{"formula": "hexagonal Mn1 S1", "sg": "P63/mmc", "case": "at 10 GPa", "xc": "DFT-PBEsol", "remark": "doubtful", "volumetric strain [%]": -12.90}
{"formula": "monoclinic Al1 B2 N2 P1", "sg": "Cm", "case": "uniaxial [001] strain of -1.5%", "xc": "PBE+D3(BJ)", "lowest ω_opt(Γ) (< 0 if imaginary) [1/cm]": 181.3, "direction-averaged optical dielectric constant": 6.013, "static refractive index n(0) averaged over directions": 2.452}
{"formula": "orthorhombic B1 Ga1 N2", "sg": "Pmm2", "xc": "r²SCAN+D3(BJ)", "CBM effective mass [m_0]": 0.47}
{"formula": "ordered W0.5Mo0.5O2", "case": "free-standing 2D crystal", "xc": "LAK", "E_vac − E_CBM [eV]": 5.5}